{"formula": "Au(SeO3)Cl", "sg": "P-1", "xc": "r2SCAN+rVV10", "average Bader charge of Au [e]": 1.18, "average Bader charge of Se [e]": 2.09, "average Bader charge of Cl [e]": -0.38, "average Bader charge of O [e]": -0.96}